{"compound": "hydroxylated wz-ZnO(0001) (5.6 μ-OH nm⁻²)", "system": "surface Zn atom (bonded to 3 O; 1.5 Å below the adsorbate-free surface's top heavy atom) beside intact adsorbed Si2H6, coverage 0.92 per nm²", "method": "PBEsol ΔSCF on r2SCAN+rVV10 geometries", "remark": "its lab check passed, but had no case like this; the slab has an unscreened polarization field; the slab's own field lowers the top's lines by roughly 0.2 eV against the substrate's; its calibration, in a metal, may not carry over; at best metastable, as a reacted form is lower; a bond of the surface opens", "core-level Zn 2p3/2 binding energy (from the vacuum level of the adsorbate-free surface, calibrated to one measured line) [eV]": 1024.53}